First-principles data

Au1 Pt3 in R-3m, No. 166; DFT (r2SCAN); DOS at the Fermi level: 1.26 per eV per atom
Li4PbSnO6 in C2; DFT (r2SCAN); average volume per atom: 10.4 Å3/atom
Cl6 Li1 Pu1 Tl1 in P-31c, No. 163; r²SCAN+rVV10 shifted to the HSE06 gap; long-wavelength limit of the optical refractive index n∞: 1.89; high-frequency dielectric constant: 3.57; refractive index at a wavelength of 589 nm: 2.08; static electronic birefringence: 0.039; 589 nm birefringence: 0.327; lowest photon energy with direct absorption coefficient α_dir ≥ 1 μm⁻¹: 2.04 eV
Se1 Sn1 in R3m, No. 160; r²SCAN+rVV10; electric field gradient Vzz at Sn: -0.72 ×10²¹ V/m²; asymmetry parameter of the electric field gradient at Sn: 0.00; electric field gradient Vzz at Se: -0.53 ×10²¹ V/m²; asymmetry parameter of the electric field gradient at Se: 0.00
VCrPd in P4/nmm; DFT (r2SCAN); L* value: 80; redness (a*): 1; b* value: 2; C*ab: 3
Ba4 F2 N1 O1 in P2/m, No. 10; DFT (r2SCAN); real dielectric function ε1(633 nm): 1.7; imaginary part of the dielectric function at 633 nm: 0.64
Nb1 O1 Sc2 Zr1 in P4/mmm, No. 123; DFT (r2SCAN) (remark: metallic, and in good metals electrons carry most of the heat); Pugh's ratio B/G: 1.87; speed of longitudinal sound waves: 6.22 km/s; transverse elastic wave velocity vt: 3.47 km/s; average sound velocity: 3.87 km/s; Debye characteristic temperature: 444 K; κph,min: 1.1 W/(m K)
CaCrO4·H2O in Pbca; DFT (r2SCAN); electron effective mass m*: 13.00 m_0